crystal; space group; system; theory; remark; result
Sr2HgGe; Pm-3m; -; TASK; doubtful; "optical reflectance for 589 nm light 52.72 %; real part of the complex refractive index at 589 nm 2.251; extinction coefficient k at 589 nm 2.911; extinction coefficient k at 193 nm 1.599"
NiAuIn₄; P4/mmm; -; TM; -; "optical reflectance for 589 nm light 59.39 %; real part of the complex refractive index at 589 nm 3.439; extinction coefficient k at 589 nm 3.764; real part of the complex refractive index at 193 nm 0.729; extinction coefficient k at 193 nm 1.757"
CdCoOS; P4/nmm; -; DFT-r2SCAN; -; "optical reflectance for 589 nm light 26.71 %; real part of the complex refractive index at 589 nm 2.375; extinction coefficient k at 589 nm 1.254; real part of the complex refractive index at 193 nm 1.554; extinction coefficient k at 193 nm 1.292"
VZr₂S₃Se₃; R3; -; r²SCAN+D3(BJ); -; "optical reflectance for 589 nm light 37.47 %; real part of the complex refractive index at 589 nm 3.436; extinction coefficient k at 589 nm 1.518; real part of the complex refractive index at 193 nm 1.718; extinction coefficient k at 193 nm 1.903"
Sc₃As₂Se; P3̄m1; +1.5% uniaxial strain along [11-20]; MVS; -; "optical reflectance for 589 nm light 29.74 %; real part of the complex refractive index at 589 nm 3.008; extinction coefficient k at 589 nm 1.030; real part of the complex refractive index at 193 nm 1.766; extinction coefficient k at 193 nm 1.567"
ZrAu₅Ag₂; I4/mmm; on the lattice of ZrPd5Ag2; DFT-PBEsol; -; "optical reflectance for 589 nm light 53.98 %; real part of the complex refractive index at 589 nm 3.622; extinction coefficient k at 589 nm 3.181; real part of the complex refractive index at 193 nm 1.282; extinction coefficient k at 193 nm 1.737"
Ta₃W₅; R32; -; DFT-r2SCAN; -; "optical reflectance for 589 nm light 61.80 %; real part of the complex refractive index at 193 nm 2.122; extinction coefficient k at 193 nm 2.806"
La2Ir3RhGe4; P-4m2; at 20 GPa; MGGAC; -; "optical reflectance for 589 nm light 50.53 %; extinction coefficient k at 589 nm 2.869; real part of the complex refractive index at 193 nm 1.920; extinction coefficient k at 193 nm 1.764"